tetragonal Ni₄Pt₅Ag (space group #123) / r²SCAN / unscreened plasma energy of free electrons 6.16 eV / least unscreened plasma energy over polarisations 4.69 eV / plasmonic quality −ε1/ε2 at 633 nm 0.69 / sunlight absorbed by an opaque piece 27 % / daylight through a 10 nm film 20 % / width of hyperbolic range 0.00 eV
tetragonal Pd₆GaGe (space group #123) / r²SCAN / unscreened plasma energy of free electrons 3.69 eV / least unscreened plasma energy over polarisations 3.59 eV / plasmonic quality −ε1/ε2 at 633 nm 0.05 / sunlight absorbed by an opaque piece 37 % / daylight through a 10 nm film 12 % / width of hyperbolic range 0.00 eV
orthorhombic Zr₅Si₂Se₂ (space group #64) / r²SCAN / unscreened plasma energy of free electrons 1.60 eV / least unscreened plasma energy over polarisations 1.43 eV / lowest plasmon 18.62 eV / plasmonic quality −ε1/ε2 at 633 nm 0.01 / sunlight absorbed by an opaque piece 45 % / daylight through a 10 nm film 29 %
tetragonal TiPt₄Zn₂Ga (space group #123) / r²SCAN / unscreened plasma energy of free electrons 5.24 eV / least unscreened plasma energy over polarisations 1.37 eV / lowest plasmon 13.42 eV / sunlight absorbed by an opaque piece 42 % / daylight through a 10 nm film 23 % / width of hyperbolic range 0.29 eV
tetragonal NbRhPtZn (space group #119) / r²SCAN / unscreened plasma energy of free electrons 3.08 eV / least unscreened plasma energy over polarisations 2.51 eV / lowest plasmon 14.06 eV / sunlight absorbed by an opaque piece 45 % / daylight through a 10 nm film 16 % / width of hyperbolic range 0.00 eV
tetragonal Ca₂Au₅Si (space group #107) / r²SCAN / unscreened plasma energy of free electrons 3.87 eV / least unscreened plasma energy over polarisations 2.83 eV / plasmonic quality −ε1/ε2 at 633 nm 0.61 / sunlight absorbed by an opaque piece 32 % / daylight through a 10 nm film 30 % / width of hyperbolic range 0.00 eV
rhombohedral CaPd₆Ga₁₂ (space group #166) / r²SCAN / unscreened plasma energy of free electrons 2.85 eV / least unscreened plasma energy over polarisations 2.78 eV / lowest plasmon 14.52 eV / plasmonic quality −ε1/ε2 at 633 nm 0.24 / sunlight absorbed by an opaque piece 35 % / daylight through a 10 nm film 15 %
tetragonal CaMg₂Pd₉ (space group #123) / r²SCAN / unscreened plasma energy of free electrons 4.81 eV / least unscreened plasma energy over polarisations 4.34 eV / lowest plasmon 8.04 eV / plasmonic quality −ε1/ε2 at 633 nm 0.20 / sunlight absorbed by an opaque piece 36 % / daylight through a 10 nm film 27 %
Ca3Ni2Ge8 (space group Cmmm) / r²SCAN / unscreened plasma energy of free electrons 4.17 eV / least unscreened plasma energy over polarisations 2.17 eV / lowest plasmon 15.28 eV / plasmonic quality −ε1/ε2 at 633 nm 0.09 / sunlight absorbed by an opaque piece 40 % / daylight through a 10 nm film 21 %
tetragonal NiRh₅Al₄ (space group #123) / r²SCAN / unscreened plasma energy of free electrons 3.85 eV / least unscreened plasma energy over polarisations 3.37 eV / lowest plasmon 19.71 eV / plasmonic quality −ε1/ε2 at 633 nm 0.01 / sunlight absorbed by an opaque piece 44 % / daylight through a 10 nm film 21 %
rhombohedral Ba₂Pd₆InSi (space group #166) / r²SCAN / unscreened plasma energy of free electrons 2.06 eV / least unscreened plasma energy over polarisations 1.66 eV / lowest plasmon 18.80 eV / plasmonic quality −ε1/ε2 at 633 nm 0.06 / sunlight absorbed by an opaque piece 44 % / daylight through a 10 nm film 29 %
monoclinic HfNb (space group #11) / r²SCAN / unscreened plasma energy of free electrons 4.85 eV / least unscreened plasma energy over polarisations 4.32 eV / lowest plasmon 13.02 eV / plasmonic quality −ε1/ε2 at 633 nm 0.54 / sunlight absorbed by an opaque piece 35 % / daylight through a 10 nm film 30 %
Ni5AgZn6 (space group Cmmm) / r²SCAN / unscreened plasma energy of free electrons 6.41 eV / least unscreened plasma energy over polarisations 5.50 eV / lowest plasmon 10.90 eV / plasmonic quality −ε1/ε2 at 633 nm 0.55 / sunlight absorbed by an opaque piece 37 % / daylight through a 10 nm film 36 %
MgPd2Zn3 (space group C2/c) / r²SCAN / unscreened plasma energy of free electrons 5.77 eV / least unscreened plasma energy over polarisations 5.12 eV / lowest plasmon 11.47 eV / plasmonic quality −ε1/ε2 at 633 nm 0.97 / sunlight absorbed by an opaque piece 30 % / daylight through a 10 nm film 37 %
monoclinic ordered Mg₂.₅Zn₂.₅Rh (space group #12) / r²SCAN / unscreened plasma energy of free electrons 5.40 eV / least unscreened plasma energy over polarisations 3.53 eV / lowest plasmon 12.86 eV / plasmonic quality −ε1/ε2 at 633 nm 0.14 / sunlight absorbed by an opaque piece 34 % / daylight through a 10 nm film 21 %
orthorhombic Ni₂GeP (space group #62) / r²SCAN / unscreened plasma energy of free electrons 4.63 eV / least unscreened plasma energy over polarisations 3.40 eV / lowest plasmon 20.09 eV / plasmonic quality −ε1/ε2 at 633 nm 0.33 / sunlight absorbed by an opaque piece 39 % / daylight through a 10 nm film 26 %